| Compound | Symmetry | Case | Theory | Remark | Result |
|---|---|---|---|---|---|
| O₁₁SrTa₄ | P6₃22, No. 182 | - | HSE06 | - | E_form -3.1 eV/atom |
| Cu₃MnPd₄ | P4/mmm, No. 123 | substitutional silver impurity at the copper site (site 2 of 3), substitution level 1/12 | r2SCAN | not the ground state | unit cell dimension a 4.277 Å; unit cell dimension c 6.044 Å; mean dopant–neighbour distance over the 8 closest atoms 2.709 Å; volume change per atom 1.400 % |
| CoSiTi | P6̄2m, No. 189 | substitutional iron impurity at the cobalt site, substitution level 1/9 | r2SCAN+rVV10 | - | density of states within about 0.4 eV of the Fermi energy 0.608 states/eV per atom |
| (001) β-Cu₄Ti surface | - | 12.8 Å slab | BEEF-vdW | - | calculated E_g 0.0 eV |
| Cu3AsS4 | P-43m | - | LDA | - | density of states within about 0.4 eV of the Fermi energy 0.388 states/eV per atom |
| zinc-blende indium antimonide | - | substitutional mercury impurity at the indium site, substitution level 1/16 | MS-PBEl | - | substitutional energy 0.4 eV |
| (100) RhSnSr surface | P4/nmm, No. 129 | 11.2 Å slab | HSEsol | - | work function 3.2 eV |
| platinum disulfide (PtS₂) | Pbca, No. 61 | nanosheet, 4 monolayers | TPSS | - | calculated direct gap E_g,dir 1.590 eV |
| Nb2Ir2In | P4/mbm | (100) surface, 11.5 Å film | r2SCAN+D3(BJ)+SOC | - | density of states within about 0.2 eV of the Fermi energy 0.718 states/eV per atom |
| ordered Si₀.₅Ge₀.₅ | Pmm2, No. 25 | neutral silicon vacancy (site 4 of 5), simulation box of 64 atoms | r2SCAN | - | displacement d_max of the most displaced host atom 2.000 Å |
| Ba₂O₂SeTeZn₂ | P3m1, No. 156 | substitutional iodine impurity at the selenium site, substitution level 1/4 | r2SCAN | - | substitutional energy 1.6 eV |
| SrMg2Ti2O7 | Imm2 | neutral Ti vacancy, 24-atom cell, from the pure elements | r2SCAN+D3(BJ) | - | energy of formation 16.0 eV |
| CdS₂Se₁₀Zn₁₁ | R3, No. 146 | widely separated impurity pair | vdW-DF-cx | doubtful: it includes the strain energy of another functional's geometry | defect pairing energy (negative when pairing is favourable) 0.042 eV |
| AlGa₃Mg₂O₈ | R3̄m, No. 166 | - | SevenNet-l3i5 (machine-learned potential) | - | v_t (polycrystal) 4.028 km/s; Debye temperature derived from elastic moduli 611.3 K |
| Zr6FeCo5 | Cmmm | (010) surface, 6.7 Å film | EAM (force field) | - | specific surface energy 2.0 J m⁻² |
| Ti5Sn3 | P63/mcm | La substituting for Ti (15-fold site), 1 in 20 | PBEsol | - | substitutional energy 0.4 eV |